First-principles data

| Formula | Case | Functional | Remark | Bader charge of Si (ground state) [e] | Bader charge of Si (with the core hole, counting its charge) [e] |
|---|---|---|---|---|---|
| Si(100)-(2×1) with two H atoms per dimer, one at each end | surface Si atom (bonded to 3 Si, and to Ni of the adsorbate; 0.1 Å below the adsorbate-free surface's top heavy atom) beside the adsorbed product of the step Si-H* + Ni(acac)2 → Si-Ni(acac)* + Hacac, coverage 0.85 per nm² | r2SCAN on r2SCAN+rVV10 geometries | the product may have lower forms | 0.36 | -0.98 |